Computed values

| crystal | symmetry | case | theory | remark | mean spacing of the layers [Å] |
|---|---|---|---|---|---|
| monoclinic hafnium trisulfide (HfS3) | P2_1/m, #11 | - | PBE+D3(BJ) | - | 8.807 |
| monoclinic VSn2S3Se3 | Cm, #8 | - | PBE+D3(BJ) | - | 5.753 |
| ZrSnS2Se2 | Pm | - | PBE+D3(BJ) | - | 5.937 |
| MoSSe | Cm | - | r2SCAN+D3(BJ) | - | 6.347 |
| monoclinic SnPtS4 | C2/m, #12 | - | rev-vdW-DF2 | - | 5.549 |
| monoclinic Mo2SSe3 | Cm, #8 | - | PBE+D3(BJ) | - | 6.266 |
| BiSbSeTe2 | P21/m | - | PBE+D3(BJ) | - | 9.835 |
| Ga4TeSe3 | P2/m | - | PBE+D3(BJ) | - | 8.089 |
| MoReS2Se2 | Cm | - | PBE+D3(BJ) | - | 6.202 |
| Hf2Te3S3 | Pm | - | PBE+D3(BJ) | - | 9.381 |
| monoclinic VSnS3Se | P2_1/m, #11 | - | PBE+D3(BJ) | - | 5.530 |
| monoclinic In2TeSe | Cm, #8 | - | PBE+D3(BJ) | - | 8.527 |
| Bi2InSbTe3Se3 | Cm | - | PBE+D3(BJ) | - | 9.731 |
| monoclinic BiSb3SeTe5 | Cm, #8 | - | PBE+D3(BJ) | - | 9.917 |
| monoclinic In2Ga4SeS5 | Cm, #8 | - | r2SCAN+D3(BJ) | - | 8.008 |
| WMoSe4 | Cc | - | PBE+D3(BJ) | - | 6.352 |
| monoclinic GaNbS2Se2 | Pm, #6 | - | r2SCAN+D3(BJ) | - | 5.902 |
| W2NbS4Se2 | Cm | - | PBE+D3(BJ) | - | 6.053 |
| monoclinic CoNiBr4 | C2/m, #12 | - | rev-vdW-DF2 | - | 6.083 |
| monoclinic Bi4SeS5 | Pm, #6 | - | PBE+D3(BJ) | - | 9.213 |
| NbMoS2Se2 | Pm | - | PBE+D3(BJ) | - | 6.019 |
| CuSnO2 | P4mm | sheet, 3 layers | PBE+D3(BJ) | doubtful | 4.349 |
| ScSbSTe2 | Cm | - | PBE+D3(BJ) | - | 9.748 |
| monoclinic SnGe3Se4 | P2_1/m, #11 | - | rev-vdW-DF2 | - | 5.827 |
| VSnS4 | P2/m | - | PBE+D3(BJ) | - | 5.419 |
| monoclinic Ge2Bi3SbTe8 | Pm, #6 | - | rev-vdW-DF2 | - | 13.76 |
| monoclinic NbW2S6 | Cm, #8 | - | r2SCAN+D3(BJ) | - | 6.053 |
| monoclinic In2SeS | Cm, #8 | - | PBE+D3(BJ) | - | 8.168 |
| monoclinic W2MoS6 | Cm, #8 | - | PBE+D3(BJ) | - | 6.026 |
| monoclinic Zr2SSe2Te | Pm, #6 | - | PBE+D3(BJ) | - | 6.240 |
| WMoTe4 | Cm | - | r2SCAN+D3(BJ) | - | 7.083 |
| monoclinic Mo2ReS3Se3 | Cm, #8 | - | r2SCAN+D3(BJ) | - | 6.276 |